DFT results

Within PBEsol ΔSCF on r2SCAN+rVV10 geometries, a surface Zn atom (bonded to 4 O; 1.3 Å below the adsorbate-free surface's top heavy atom) beside intact adsorbed HCOOH on (0001)-oriented wurtzite-phase ZnO, surface-hydroxylated to 5.6 bridging OH groups/nm² (adsorption density 0.92 nm⁻²) (remark: the slab has an unscreened polarization field; the slab's own field lowers the top's lines by roughly 0.2 eV against the substrate's; at best metastable, as a reacted form is lower; a bond of the surface opens) is found to have a core-level Zn 2p3/2 binding-energy shift (relative to the substrate's own line) of 0.63 eV.